Formula	Space group	Functional	Result
LiMg₂Ga	Fm3̄m, cubic	r²SCAN	interband part of Im ε(ω) at a photon energy of 3 eV 14; interband part of Im ε(ω) at a photon energy of 5 eV 2.0
CaFeAl₉	P6₃/mmc, hexagonal	r²SCAN	interband part of Im ε(ω) at a photon energy of 0.5 eV 65; interband part of Im ε(ω) at a photon energy of 0.75 eV 37; interband part of Im ε(ω) at a photon energy of 1 eV 36; interband part of Im ε(ω) at a photon energy of 1.25 eV 47; interband part of Im ε(ω) at a photon energy of 1.5 eV 43; interband part of Im ε(ω) at a photon energy of 2 eV 31
manganese aluminum germanide	Cm, monoclinic	r²SCAN	interband part of Im ε(ω) at a photon energy of 3 eV 25; interband part of Im ε(ω) at a photon energy of 5 eV 13
Zr₂Pt₃Au₃	R32, rhombohedral	r²SCAN	interband part of Im ε(ω) at a photon energy of 0.5 eV 43; interband part of Im ε(ω) at a photon energy of 0.75 eV 42; interband part of Im ε(ω) at a photon energy of 1 eV 25; interband part of Im ε(ω) at a photon energy of 1.25 eV 21; interband part of Im ε(ω) at a photon energy of 1.5 eV 19; interband part of Im ε(ω) at a photon energy of 2 eV 23
YIr₂Al₂	P4/nmm, tetragonal	r²SCAN	interband part of Im ε(ω) at a photon energy of 3 eV 15; interband part of Im ε(ω) at a photon energy of 5 eV 5.9
V4Si2C	Pbam	r²SCAN	interband part of Im ε(ω) at a photon energy of 3 eV 14; interband part of Im ε(ω) at a photon energy of 5 eV 11
Zr2Fe3Si	P63/mmc	r²SCAN	interband part of Im ε(ω) at a photon energy of 3 eV 16; interband part of Im ε(ω) at a photon energy of 5 eV 10
PdPtAgSb	F4̄3m, cubic	r²SCAN	interband part of Im ε(ω) at a photon energy of 3 eV 12; interband part of Im ε(ω) at a photon energy of 5 eV 6.9